DFT results

* gas-phase dissociative ionization e⁻ + MgCl(NHMe) → Mg(NHMe) + Cl⁺ + 2 e⁻: B2GP-PLYP-D3(BJ)//ωB97X-D3(BJ) (remark: not checked against measurements) thermochemical reaction threshold ΔE(0 K) 17.66 eV